DFT results

1. amorphous In-Zn mixed oxide with a molar In-to-Zn ratio of 1:5, O atom (bonded to 2 In and 3 Zn; 3.84 Å from the defect) at an O vacancy holding one H (charge -1; as H on metal; the missing O was bonded to 2 In and 2 Zn; nearest metals Zn at 1.8 Å, In at 2.3 Å, In at 2.4 Å, Zn at 2.7 Å and Zn at 3.6 Å): LAK on r2SCAN geometries (remark: such values missed their lab check; a learned potential made the glass; it may ionize in a larger cell; metals trap two of the electrons, and in HSE06 such forms are almost never as stable as charge +1) quadrupole coupling C_Q of ¹⁷O 1.50 MHz
2. amorphous In-Ga mixed oxide with a molar In-to-Ga ratio of 1:5, O atom (bonded to 1 In and 2 Ga at 1.83 to 2.13 Å), pristine, quenched model 5: HSE06 on r2SCAN geometries (remark: such values missed their lab check; a learned potential made the glass) quadrupole coupling C_Q of ¹⁷O 5.29 MHz
3. amorphous Ga-Zn mixed oxide with a molar Ga-to-Zn ratio of 1:1, O atom (bonded to 2 Ga and 2 Zn; to 2 Ga and 1 Zn without the defect; 2.84 Å from the defect) at interstitial H (charge -1; as a hydroxyl; nearest metals Zn at 2.5 Å, Ga at 2.6 Å, Ga at 2.6 Å, Zn at 2.7 Å and Zn at 2.9 Å): LAK on r2SCAN geometries (remark: such values missed their lab check; a learned potential made the glass; metals trap two of the electrons) quadrupole coupling C_Q of ¹⁷O 2.07 MHz
4. amorphous Ga-Zn mixed oxide with a molar Ga-to-Zn ratio of 1:2, O atom (bonded to 4 Zn at 1.91 to 2.01 Å), pristine, quenched model 4: r²SCAN (remark: such values missed their lab check; a learned potential made the glass; the sign means little, as η is near 1) quadrupole coupling C_Q of ¹⁷O -1.71 MHz, field-gradient asymmetry η 0.98
5. amorphous InGaZnO4 of low density (5.53 g/cm³), O atom (bonded to 1 In and 3 Ga; 2.78 Å from the defect) at an O vacancy with one H 2.7 Å away (charge -1; as H on metal; the missing O was bonded to 1 Ga and 2 Zn; the metals nearest to the vacant site are Ga at 1.4 Å, Zn at 1.8 Å, Ga at 2.9 Å, Zn at 3.4 Å and Ga at 3.7 Å): HSE06 on r2SCAN geometries (remark: such values missed their lab check; a learned potential made the glass; metals trap two of the electrons, and in HSE06 such forms are almost never as stable as charge +1) quadrupole coupling C_Q of ¹⁷O 2.72 MHz
6. amorphous In-Ga-Zn-O (In:Ga:Zn = 3:2:1), O atom (bonded to 2 In and 1 Ga; 3.42 Å from the defect) at interstitial H (charge -1; as a hydroxyl; nearest metals Ga at 2.4 Å, In at 2.8 Å, In at 3.0 Å, In at 3.2 Å and Ga at 3.2 Å): LAK on r2SCAN geometries (remark: such values missed their lab check; a learned potential made the glass; it may ionize in a larger cell; metals trap two of the electrons, and in HSE06 such forms are almost never as stable as charge +1; includes a lasting rearrangement of the glass) quadrupole coupling C_Q of ¹⁷O 3.12 MHz
7. amorphous Ga-Zn mixed oxide with a molar Ga-to-Zn ratio of 2:1, O atom (bonded to 2 Ga and 1 Zn at 1.83 to 1.98 Å), pristine, quenched model 4: r²SCAN (remark: such values missed their lab check; a learned potential made the glass) quadrupole coupling C_Q of ¹⁷O 4.91 MHz, field-gradient asymmetry η 0.59
8. amorphous In-Ga oxide (In:Ga = 2:1), O atom (bonded to 2 In and 2 Ga; 3.94 Å from the defect) at interstitial H (charge +1; as a hydroxyl; nearest metals In at 2.3 Å, Ga at 2.4 Å, Ga at 2.7 Å, In at 3.0 Å and In at 3.2 Å): LAK on r2SCAN geometries (remark: such values missed their lab check; a learned potential made the glass) quadrupole coupling C_Q of ¹⁷O 4.38 MHz
9. amorphous In-Ga-Zn-O (In:Ga:Zn = 2:3:1), O atom (bonded to 2 In and 1 Ga; 3.27 Å from the defect) at an O vacancy holding one H (charge +1; as H on metal; the missing O was bonded to 2 In and 2 Ga; nearest metals Ga at 1.9 Å, In at 2.3 Å, Ga at 2.5 Å, In at 2.8 Å and Ga at 3.6 Å): r²SCAN (remark: such values missed their lab check; a learned potential made the glass) quadrupole coupling C_Q of ¹⁷O 5.58 MHz, field-gradient asymmetry η 0.27
10. amorphous In2O3, O atom (bonded to 4 In at 2.10 to 2.37 Å), defect-free, quenched sample 5: r²SCAN (remark: such values missed their lab check; a learned potential made the glass) quadrupole coupling C_Q of ¹⁷O 1.83 MHz, field-gradient asymmetry η 0.68
11. amorphous In-Zn mixed oxide with a molar In-to-Zn ratio of 1:2, O atom (bonded to 1 In and 3 Zn; 2.81 Å from the defect) at an O vacancy holding two H (charge +2; as one H on metal and a hydroxyl; the missing O was bonded to 2 In and 1 Zn; nearest metals Zn at 1.9 Å, In at 2.0 Å, In at 2.0 Å, In at 3.2 Å and Zn at 3.9 Å): LAK on r2SCAN geometries (remark: such values missed their lab check; a learned potential made the glass; the sign means little, as η is near 1) quadrupole coupling C_Q of ¹⁷O -2.32 MHz
12. amorphous In-Ga mixed oxide with a molar In-to-Ga ratio of 1:1, O atom (bonded to 1 In and 2 Ga; 3.16 Å from the defect) at an O vacancy holding one H (charge -1; as H on metal; the missing O was bonded to 3 In and 1 Ga; nearest metals In at 1.6 Å, Ga at 1.7 Å, In at 2.4 Å, In at 2.4 Å and Ga at 3.6 Å): HSE06 on r2SCAN geometries (remark: such values missed their lab check; a learned potential made the glass; metals trap two of the electrons, and in HSE06 such forms are almost never as stable as charge +1) quadrupole coupling C_Q of ¹⁷O 6.12 MHz